Calculated properties

We ran DFT (r2SCAN) on Au8InSb4 (#2) and found that its maximum ρλ over the transport axes is 24.0 ×10⁻¹⁶ Ω m². We ran DFT (r2SCAN) on Zr2Ti3Sn4 (P21/c) and found that its maximum ρλ over the transport axes is 37.1 ×10⁻¹⁶ Ω m². When Ca2Pt2In3Ge (#8) is calculated with DFT (r2SCAN), the maximum ρλ over the transport axes is 23.6 ×10⁻¹⁶ Ω m². When NbVW4Mo2 (P-4m2) is calculated with DFT (r2SCAN), the maximum ρλ over the transport axes is 9.54 ×10⁻¹⁶ Ω m². When Ni(NO3)3 (#46) is calculated with r2SCAN+U, the maximum ρλ over the transport axes is 135 ×10⁻¹⁶ Ω m² and the current spin polarisation P is 100 %. We ran r2SCAN+rVV10 on BaScP (#129) and found that its maximum ρλ over the transport axes is 56.1 ×10⁻¹⁶ Ω m² and its current spin polarisation P is 10 %. We ran r2SCAN+rVV10 on Er5Sb3 (Pnma) and found that its maximum ρλ over the transport axes is 57.3 ×10⁻¹⁶ Ω m². When Zr2Au4Al3 (Cmce) is calculated with DFT (r2SCAN), the maximum ρλ over the transport axes is 40.4 ×10⁻¹⁶ Ω m² and the current spin polarisation P is -6 %.